DFT results

Task: estimate the r2SCAN+rVV10 result for K2CuNiCl6 (space group P21/c).
Answer: computed band gap 0.59 eV

Task: estimate the HSE result for InTaRu2 (space group Fm-3m, No. 225).
Answer: computed minimum vertical gap between the valence and conduction bands 0.47 eV

As measured, Zn2In2S5 (P63mc) has an optical gap of 2.5 eV (hexagonal, 300 K, from fundamental absorption edge).
Task: estimate the HSE result for Zn2In2S5 (space group P63mc).
Answer: computed band gap 0.86 eV

Task: estimate the r²SCAN result for MoBe2ZnN4 (space group P21, No. 4).
Answer: net spin moment 0.00 Bohr magnetons per atom

Task: estimate the r²SCAN result for Cu11Ni6La2 (space group R-3m, No. 166).
Answer: formation energy per atom -0.10 eV/atom

Task: estimate the the learned potential PET-MAD, at its own relaxed structure and not DFT's result for Be2RuHf (space group Fm-3m, No. 225).
Answer: atomic volume predicted by a machine-learning interatomic potential 12.49 Å3/atom, MLIP formation energy -0.248 eV/atom and energy relative to competing phases (MLIP) 282 meV per atom

Q: What does r2SCAN+U give for FeK2O3 (space group Pbcn, No. 60)?
A: The V/N is 15.4 Å3/atom.

Task: estimate the GGA-PBE result for W3Ta3B2P4 (space group Amm2, No. 38) (NSP calculation).
Answer: mass per unit volume 12.48 g/cc, cohesive energy per atom 6.93 eV/atom and D(E_F) 0.32 per eV per atom

Task: estimate the r2SCAN+rVV10 result for RbCrH3 (space group P63/mmc).
Answer: maximum local magnetic moment 2.74 μ_B, μ_0M_s 0.00 T and FM stabilisation energy against the most favourable competing order -2 meV per magnetic atom

Q: What does r2SCANh give for TaAcRa2O6 (space group C2/m, No. 12)?
A: The net spin moment is 0.00 Bohr magnetons per atom.

Q: What does r²SCAN give for CsHg2I4Br (space group I222) (no spin)?
A: The mass per unit volume is 3.79 g/cc and the cohesive energy per atom is 1.72 eV/atom.

Q: What does r2SCAN+rVV10 give for CoTeO4 (space group P21/c)?
A: The net spin moment is 0.00 Bohr magnetons per atom.

Task: estimate the GGA-PBEsol result for Ga2PdY (space group Cmcm, No. 63).
Answer: net spin moment 0.00 Bohr magnetons per atom

Q: What does r2SCAN+rVV10 give for BiYTe3 (space group P21/m, No. 11)?
A: The formation energy per atom is -0.95 eV/atom.

Q: What does r²SCAN give for Mg2LiKH6 (space group P-31m, No. 162)?
A: The V/N is 14.1 Å3/atom.

Task: estimate the r2SCAN+U result for TiK3Cl2F4 (space group P4/mmm, No. 123).
Answer: V/N 21.3 Å3/atom